Simulation summary

| Formula | Space group | Case | Method | Calculated smallest valence-to-conduction band gap at the same k-point [eV] | experimental value |
|---|---|---|---|---|---|
| SnGe2SeTe2 | Immm | - | TPSSh | 0.466 | - |
| t-ZrO₂ | - | +1.5% [100]/[001] shear strain | DSH | 6.658 | ZrO2 (tetragonal, P42/nmc): smallest direct gap = 5.87 eV (film, nanostructure, 5 nm layers in Al2O3 nanolaminate, Al2O3 absorption subtracted, optical transmission and reflection) |
| BaBiSbO6 | P312 | - | HSE06 | 3.475 | - |
| Li10SnP2S12 | P42mc | - | r²SCAN | 2.486 | - |